According to DD-RSH-CAM+SOC, PbLi2Cl4 in No. 12 has a theoretical smallest direct gap of 6.037 eV.